{"compound": "Ba3 O9 Sr1 Ta2", "space_group": "P-3m1, No. 164", "system": "+1% biaxial strain in the (0001) plane", "method": "HSE12s", "theoretical bandgap [eV]": 5.1}
{"compound": "Al2AsSb", "space_group": "P4/nmm", "method": "DFT (PBEsol)", "atomic volume [Å3/atom]": 20}
{"compound": "K2SnH6", "space_group": "Fm-3m", "method": "r2SCAN0", "theoretical bandgap [eV]": 3.2}
{"compound": "Pd3CuSn2", "space_group": "P4/mmm", "method": "HSE12s", "bulk modulus B [GPa]": 126}
{"compound": "orthorhombic lanthanum lutetium oxide", "system": "+2% uniaxial strain along [100]", "method": "r2SCAN meta-GGA", "static ε_r": 33, "measured": "unstrained LaLuO3 (perovskite, Pnma): static permittivity = 22 (single crystal)"}
{"compound": "Mg2Y3Al", "space_group": "P-3m1", "method": "PET-OMAD-S (machine-learned potential)", "stiffness matrix element C44 [GPa]": 22.28, "polycrystalline Poisson's ratio ν (Hill average)": 0.272, "polycrystalline longitudinal sound velocity [km/s]": 4.605, "polycrystalline transverse sound velocity [km/s]": 2.578, "Debye temperature from elastic constants [K]": 292.1}
{"compound": "NaAcTe2", "space_group": "R-3m", "method": "r2SCAN+D3(BJ)", "average high-frequency dielectric constant": 5.933, "polarization-averaged long-wavelength refractive index": 2.436, "optical anisotropy Δn (n_e − n_o)": -0.195}
{"compound": "Ag1 Ga4 In1 S4 Se4", "space_group": "P-42m, No. 111", "system": "+0.75% shear strain between [110] and [001]", "method": "PET-OMAD-S (machine-learned potential)", "remark": "without LO-TO splitting", "highest Γ-point phonon frequency [cm^-1]": 328}
{"compound": "In1 K3 O6 Tl2", "space_group": "C2/m, No. 12", "method": "DFT-LDA", "remark": "doubtful: it includes the strain energy of another functional's geometry", "ΔE_f [eV/atom]": -1.6}
{"compound": "Ta3Nb3As3Sb2P", "space_group": "C2", "system": "at 6 GPa", "method": "r2SCAN meta-GGA", "unit-cell parameter a [angstrom]": 4.948, "cell parameter along the b axis [angstrom]": 11.70, "c-axis lattice parameter [angstrom]": 7.780, "density [g/cc]": 10.25, "average nearest-neighbor distance [angstrom]": 2.585, "shortest Nb nearest-neighbour distance [angstrom]": 2.571}
{"compound": "AuMgCuZn", "space_group": "F-43m", "method": "HSE06 hybrid DFT", "density of states within about 0.2 eV of the Fermi energy [states/eV per atom]": 0.224, "average Fermi velocity [10⁵ m/s]": 14.69}
{"compound": "VMo2N3", "space_group": "R32", "method": "r2SCAN meta-GGA", "ρ_ph(300 K) in the ab plane [μΩ·cm]": 17.40, "phonon-limited resistivity along the c axis at room temperature [μΩ·cm]": 12.88, "electron-phonon coupling parameter": 0.636, "electron mean free path (EMFP) at room temperature [nm]": 4.829}
{"compound": "Cu2 S2 Se2 Ti1 Zn1", "space_group": "Fmm2, No. 42", "method": "DFT (PBEsol)", "remark": "without LO-TO splitting", "highest Γ-point phonon frequency [cm^-1]": 401}
{"compound": "Cu2CdGeS3Se", "space_group": "Cm", "method": "DFT (PBEsol)", "ΔE_f [eV/atom]": -0.4}
{"compound": "RhCu2Al4", "space_group": "Cmmm", "method": "r2SCAN meta-GGA", "ΔE_f [eV/atom]": -0.5}
{"compound": "In2 Ni2 Sr1", "space_group": "I4/mmm, No. 139", "method": "r2SCAN meta-GGA", "density [g/cc]": 6.948, "average nearest-neighbor distance [angstrom]": 2.662, "unit-cell parameter a [angstrom]": 4.419, "c-axis lattice parameter [angstrom]": 10.64, "average distance from the Ni site to its 5 nearest neighbors [angstrom]": 2.601}
{"compound": "NiAs-type CrSe", "space_group": "P63/mmc", "method": "PBEsol+DMFT", "remark": "not the ground state", "largest persistent d-electron local moment in the paramagnet [μB]": 4.004, "largest equal-time local magnetic moment of any d shell [μB]": 4.134}
{"compound": "Mo2Al", "space_group": "I4/mcm", "method": "r2SCAN meta-GGA", "electrical resistivity at 300 K [μΩ·cm]": 61}
{"compound": "Ge1 P1 Ta1", "space_group": "P4/nmm, No. 129", "method": "HSE06 hybrid DFT", "bulk modulus B [GPa]": 179}
{"compound": "ordered Hf1.5Zr0.5Pd", "space_group": "P4mm, No. 99", "method": "DFT (PBEsol)", "density of states within about 0.2 eV of the Fermi energy [states/eV per atom]": 0.644, "Voigt–Reuss–Hill shear modulus [GPa]": 60.45, "VRH-averaged elastic modulus E [GPa]": 159.2, "stiffness matrix element C11 [GPa]": 231.3, "stiffness matrix element C12 [GPa]": 99.17, "stiffness matrix element C13 [GPa]": 119.7}
{"compound": "Al2 At2 Se1 Te1", "space_group": "P-1, No. 2", "method": "HSE06+D3(BJ)", "direction-averaged hole mass m_h (harmonic mean) [m0]": 0.499, "mixing energy relative to AlSeAt and AlTeAt in the C2/m structure [meV/atom]": 3.866}
{"compound": "ordered Hf0.5Ti0.5Te2", "space_group": "I-4m2, No. 119", "method": "SCAN+rVV10", "remark": "doubtful: it includes the strain energy of another functional's geometry", "ΔE_f [eV/atom]": -0.6}
{"compound": "O2 Pb1 V1", "space_group": "R-3m, No. 166", "system": "+3% uniaxial strain along [1-100]", "method": "r2SCAN meta-GGA", "total magnetic moment per atom [Bohr magnetons per atom]": 0.5}
{"compound": "Ir3Zn", "space_group": "I4/mmm", "method": "DFT (PBEsol)", "stiffness matrix element C13 [GPa]": 236.3, "stiffness matrix element C33 [GPa]": 454.8, "stiffness matrix element C44 [GPa]": 176.7, "direction-averaged Drude plasma frequency [eV]": 5.174, "ħω_p,ab [eV]": 5.609, "c-axis Drude plasma frequency [eV]": 4.172}
{"compound": "C1 Si1 Ti2", "space_group": "R3m, No. 160", "method": "LAK", "density of states within about 0.2 eV of the Fermi energy [states/eV per atom]": 0.412, "average Fermi velocity [10⁵ m/s]": 4.986}
{"compound": "RhRu", "space_group": "Pm-3m", "system": "on the lattice of RhAl", "method": "optB88-vdW", "density of states within about 0.2 eV of the Fermi energy [states/eV per atom]": 2.182, "average Fermi velocity [10⁵ m/s]": 2.986}
{"compound": "Se1 Sr6 Te5", "space_group": "C2/m, No. 12", "method": "r2SCAN meta-GGA", "atomic volume [Å3/atom]": 37}
{"compound": "AlGeSi6", "space_group": "R3", "method": "DFT (PBEsol)", "density [g/cc]": 2.973, "average nearest-neighbor distance [angstrom]": 2.373, "unit-cell parameter a [angstrom]": 9.652, "c-axis lattice parameter [angstrom]": 5.569, "average distance from the Al site to its 5 nearest neighbors [angstrom]": 2.590}
{"compound": "Ir2 Ni1", "space_group": "P-3m1, No. 164", "method": "rMS-RPBEl", "theoretical bandgap [eV]": 0.0}
{"compound": "K2 Sn1 Sr1 Te4", "space_group": "I-42m, No. 121", "system": "+1.5% uniaxial strain along [100]", "method": "HISS+SOC", "theoretical bandgap [eV]": 1.9}
{"compound": "Al3 Ga1 P3 Sb1", "space_group": "Cm, No. 8", "system": "-1% uniaxial strain along [010]", "method": "HISS", "theoretical bandgap [eV]": 1.3}
{"compound": "Fe1 Mn1 Nb1", "space_group": "Imma, No. 74", "method": "r2SCAN+SOC", "density of states within about 0.2 eV of the Fermi energy [states/eV per atom]": 1.211}